orthorhombic WTi2Al3 (space group Amm2) by DFT-r2SCAN => D(E) averaged from about 0.2 eV below to about 0.2 eV above EF 0.626 states/eV per atom
MnFe2Al3 (space group Cmmm), at 6 GPa by DFT (LDA) => D(E) averaged from about 0.2 eV below to about 0.2 eV above EF 1.015 states/eV per atom, spin polarisation in the vicinity of the Fermi level -55.58 %, highest spin moment of any atom 1.931 μB
tetragonal Li3BiTe4 (space group I4/mmm) by DFT-r2SCAN (remark: doubtful) => D(E) averaged from about 0.2 eV below to about 0.2 eV above EF 0.895 states/eV per atom
HfFeAl5 (space group P4/mmm), at 10 GPa by WC => D(E) averaged from about 0.2 eV below to about 0.2 eV above EF 0.365 states/eV per atom
tetragonal NiCo6Al (space group P4/mmm) by WC => D(E) averaged from about 0.2 eV below to about 0.2 eV above EF 1.410 states/eV per atom, spin polarisation in the vicinity of the Fermi level -69.87 %, highest spin moment of any atom 1.736 μB
tetragonal Au2AgZn (space group P4/mmm) by DFT-r2SCAN => D(E) averaged from about 0.2 eV below to about 0.2 eV above EF 0.266 states/eV per atom, avg. Fermi velocity vF 10.43 10⁵ m/s
monoclinic MoIrNi (space group P21/m), (001)-plane biaxial strain: -0.5% by DFT-r2SCAN => D(E) averaged from about 0.2 eV below to about 0.2 eV above EF 0.728 states/eV per atom, E_strain 0.863 meV per atom, mean biaxial stress (tension positive) -2.137 GPa
orthorhombic MgNbO3 (space group Cmcm) by DFT-HSE06 => D(E) averaged from about 0.2 eV below to about 0.2 eV above EF 0.104 states/eV per atom
orthorhombic Zn2GaMg (space group Pmma), +2% uniaxial deformation along [001] by DFT-PBEsol => D(E) averaged from about 0.2 eV below to about 0.2 eV above EF 0.318 states/eV per atom, E_strain 1.938 meV per atom, uniaxial stress σ (positive in tension) 1.903 GPa
tetragonal HgTiPt6 (space group P4/mmm) by rMS-RPBEl => D(E) averaged from about 0.2 eV below to about 0.2 eV above EF 0.741 states/eV per atom
tetragonal NiIrCu6 (space group P4/mmm) by WC => D(E) averaged from about 0.2 eV below to about 0.2 eV above EF 0.748 states/eV per atom
hexagonal Sc3Zr3VBi2 (space group P-62m) by HSE12 => D(E) averaged from about 0.2 eV below to about 0.2 eV above EF 0.665 states/eV per atom
tetragonal LuPt2Al2 (space group P4/nmm), in the LaPt2Al2 lattice by r2SCAN+SOC (remark: doubtful) => D(E) averaged from about 0.2 eV below to about 0.2 eV above EF 0.607 states/eV per atom
Cu2PdSn (space group R3m), at 2.5 GPa by DFT-HSE06 => D(E) averaged from about 0.2 eV below to about 0.2 eV above EF 0.275 states/eV per atom
TiPt4Cu (space group F-43m), on the lattice of TiCo4Cu by PBEsol+SOC => D(E) averaged from about 0.2 eV below to about 0.2 eV above EF 0.504 states/eV per atom
tetragonal TiTaNiGe5 (space group P4/mmm) by HSE12 => D(E) averaged from about 0.2 eV below to about 0.2 eV above EF 0.366 states/eV per atom
La3In2Ga (space group P-3m1), +1.6% biaxial strain in the (11-20) plane, other dimensions held by DFT-r2SCAN => D(E) averaged from about 0.2 eV below to about 0.2 eV above EF 0.482 states/eV per atom, E_strain 5.879 meV per atom, mean biaxial stress (tension positive) 1.885 GPa
hexagonal Y3NiIn5 (space group P-62m) by DFT-r2SCAN => D(E) averaged from about 0.2 eV below to about 0.2 eV above EF 0.317 states/eV per atom, G_VRH 48.62 GPa, Young's modulus E in the Hill approximation 119.7 GPa, elastic constant C11 129.6 GPa, elastic constant C12 46.01 GPa, elastic constant C13 49.21 GPa
Zr2MoGe2Si4 (space group C2), at 6 GPa by WC => D(E) averaged from about 0.2 eV below to about 0.2 eV above EF 0.254 states/eV per atom
tetragonal Ca2IrO4 (space group I4/mmm) by WC => D(E) averaged from about 0.2 eV below to about 0.2 eV above EF 0.511 states/eV per atom
tetragonal CoCuSn (space group I4mm), at 8 gigapascals by r2SCAN+rVV10 => D(E) averaged from about 0.2 eV below to about 0.2 eV above EF 0.543 states/eV per atom, avg. Fermi velocity vF 4.362 10⁵ m/s, spin polarisation in the vicinity of the Fermi level -31.45 %, highest spin moment of any atom 0.918 μB
monoclinic Y2Cr2CSi2 (space group C2/m) by OFR2 => D(E) averaged from about 0.2 eV below to about 0.2 eV above EF 0.401 states/eV per atom
tetragonal VRh (space group P4/mmm), shear strain of +3.38% between the [110] and [001] directions by SCAN+rVV10 => D(E) averaged from about 0.2 eV below to about 0.2 eV above EF 1.007 states/eV per atom, avg. Fermi velocity vF 4.551 10⁵ m/s, E_strain 5.517 meV per atom, tangential stress 4.077 GPa
rhombohedral AlRhH6 (space group R-3m) by DFT-r2SCAN => D(E) averaged from about 0.2 eV below to about 0.2 eV above EF 0.117 states/eV per atom